First-principles data

Sr-Mg-Ni-Sn compound Sr<sub>2</sub>MgNi<sub>3</sub>Sn<sub>4</sub> in P-4m2
functional: r²SCAN
average Bader volume per Sr atom: 19.2 Å³
average Bader volume per Mg atom: 7.0 Å³
average Bader volume per Ni atom: 19.1 Å³
average Bader volume per Sn atom: 29.5 Å³

Sn<sub>3</sub>AsTe<sub>2</sub> in I4/mmm
functional: r²SCAN+rVV10
average Bader volume per Sn atom: 24.5 Å³
average Bader volume per As atom: 28.8 Å³
average Bader volume per Te atom: 35.3 Å³

Mg-Ag-Au-In compound MgAgAuIn in F-43m
functional: r²SCAN
average Bader volume per Mg atom: 6.0 Å³
average Bader volume per Ag atom: 21.8 Å³
average Bader volume per Au atom: 27.5 Å³
average Bader volume per In atom: 19.0 Å³

Zr-V-Mn compound Zr<sub>2</sub>VMn<sub>3</sub> in R-3m
functional: r²SCAN
average Bader volume per Zr atom: 16.3 Å³
average Bader volume per V atom: 15.1 Å³
average Bader volume per Mn atom: 17.4 Å³

sodium barium lead antimonide Na<sub>2</sub>BaPbSb<sub>2</sub> in Pmc2<sub>1</sub>
functional: r²SCAN+rVV10
average Bader volume per Na atom: 11.1 Å³
average Bader volume per Ba atom: 30.4 Å³
average Bader volume per Pb atom: 36.2 Å³
average Bader volume per Sb atom: 54.1 Å³

C<sub>12</sub>H<sub>15</sub>NOS in P-1
functional: r²SCAN+rVV10
average Bader volume per C atom: 9.8 Å³
average Bader volume per H atom: 6.1 Å³
average Bader volume per O atom: 17.3 Å³
average Bader volume per N atom: 12.5 Å³
average Bader volume per S atom: 25.1 Å³

Sc-Pd-Zn compound Sc<sub>5</sub>Pd<sub>4</sub>Zn in P4/mmm
functional: r²SCAN
average Bader volume per Sc atom: 11.1 Å³
average Bader volume per Pd atom: 25.1 Å³
average Bader volume per Zn atom: 23.4 Å³

Dy-Cu-Sn compound DyCuSn in P6<sub>3</sub>/mmc
functional: r²SCAN
average Bader volume per Dy atom: 17.7 Å³
average Bader volume per Cu atom: 18.1 Å³
average Bader volume per Sn atom: 29.0 Å³

La-Pd-Zn compound La<sub>5</sub>Pd<sub>5</sub>Zn<sub>2</sub> in C2/m
functional: r²SCAN
average Bader volume per La atom: 23.4 Å³
average Bader volume per Pd atom: 27.2 Å³
average Bader volume per Zn atom: 18.6 Å³

Hf-Ni-Cu compound Hf<sub>2</sub>Ni<sub>2</sub>Cu in Immm
functional: r²SCAN
average Bader volume per Hf atom: 14.5 Å³
average Bader volume per Ni atom: 15.9 Å³
average Bader volume per Cu atom: 14.5 Å³

Ca-Pd-Zn-Ga compound Ca<sub>2</sub>PdZn<sub>4</sub>Ga<sub>3</sub> in P-4m2
functional: r²SCAN
average Bader volume per Ca atom: 14.4 Å³
average Bader volume per Pd atom: 22.6 Å³
average Bader volume per Zn atom: 18.0 Å³
average Bader volume per Ga atom: 21.4 Å³

BaAu<sub>2</sub>GeSe<sub>3</sub>S in P1
functional: r²SCAN+rVV10
average Bader volume per Ba atom: 28.5 Å³
average Bader volume per Au atom: 26.9 Å³
average Bader volume per Ge atom: 14.7 Å³
average Bader volume per Se atom: 30.1 Å³
average Bader volume per S atom: 27.2 Å³

yttrium indium oxide Y<sub>4</sub>In<sub>2</sub>O in I4/mmm
functional: r²SCAN
average Bader volume per Y atom: 18.1 Å³
average Bader volume per In atom: 45.2 Å³
average Bader volume per O atom: 13.7 Å³

Y-Ga-Al compound Y<sub>3</sub>Ga<sub>3</sub>Al in C2/m
functional: r²SCAN
average Bader volume per Y atom: 17.8 Å³
average Bader volume per Ga atom: 28.9 Å³
average Bader volume per Al atom: 16.4 Å³

Mn4(P4O13)(PO4)(P2O7) in P-1
functional: r²SCAN+U
average Bader volume per Mn atom: 7.7 Å³
average Bader volume per P atom: 2.8 Å³
average Bader volume per O atom: 15.1 Å³

Sc4O5 in I4/m
functional: r²SCAN
average Bader volume per Sc atom: 9.0 Å³
average Bader volume per O atom: 13.7 Å³

La<sub>9</sub>B<sub>3</sub>C<sub>6</sub>I<sub>5</sub> in Pmmn
functional: r²SCAN
average Bader volume per La atom: 23.8 Å³
average Bader volume per B atom: 7.8 Å³
average Bader volume per C atom: 19.0 Å³
average Bader volume per I atom: 41.8 Å³

strontium silicide SrSi<sub>6</sub> in Cmcm
functional: r²SCAN
average Bader volume per Sr atom: 18.3 Å³
average Bader volume per Si atom: 19.4 Å³

Sc3Pt2Au in P4/mmm
functional: r²SCAN
average Bader volume per Sc atom: 10.4 Å³
average Bader volume per Pt atom: 25.9 Å³
average Bader volume per Au atom: 26.7 Å³

CaY2Al6 in P6/mmm
functional: r²SCAN
average Bader volume per Ca atom: 13.9 Å³
average Bader volume per Y atom: 17.0 Å³
average Bader volume per Al atom: 24.2 Å³

thallium manganese rhodium selenide TlMnRhSe<sub>3</sub> in Cmcm
functional: r²SCAN
average Bader volume per Tl atom: 29.4 Å³
average Bader volume per Mn atom: 12.1 Å³
average Bader volume per Rh atom: 16.2 Å³
average Bader volume per Se atom: 26.5 Å³

nickel tin boride Ni<sub>5</sub>SnB in P4/mmm
functional: r²SCAN
average Bader volume per Ni atom: 11.2 Å³
average Bader volume per Sn atom: 14.3 Å³
average Bader volume per B atom: 8.0 Å³

cobalt nickel palladium nitride CoNi<sub>2</sub>PdN in P4/mmm
functional: r²SCAN
average Bader volume per Co atom: 9.7 Å³
average Bader volume per Ni atom: 9.9 Å³
average Bader volume per Pd atom: 16.5 Å³
average Bader volume per N atom: 7.9 Å³

strontium tin iridium oxide Sr<sub>2</sub>SnIrO<sub>6</sub> in P2<sub>1</sub>/c
functional: r²SCAN
average Bader volume per Sr atom: 15.6 Å³
average Bader volume per Sn atom: 9.6 Å³
average Bader volume per Ir atom: 12.2 Å³
average Bader volume per O atom: 12.6 Å³